Simulation summary

Within r2SCAN with HSE06's opening, a-SiO2/predominantly crystalline HfO2 with an oxide dipole layer of Rb (remark: a learned potential made the glass) is found to have a calculated band gap of the slab of 3.858 eV.